Calculated properties

the gas-phase ion-pair formation e⁻ + IrCp(vtms)(CO) → IrCp(vtms)⁻ (rearranged) + CO⁺ + e⁻ (vtms: vinyltrimethylsilane) was studied in B2GP-PLYP-D3(BJ)//ωB97X-D3(BJ) (remark: not checked against measurements), where its thermochemical threshold at 0 K equals 15.59 eV.
Within optB88-vdW//rev-vdW-DF2, the reaction ZrCp2Cl2* + Al(N(CH3)2)2* → ZrCp2Cl* + Al(N(CH3)2)2Cl* on Al-terminated D023-ZrAl3(110) (remark: the same calculation in rev-vdW-DF2 missed its lab check) is found to have an activation energy relative to the separately adsorbed reactants of 0.49 eV.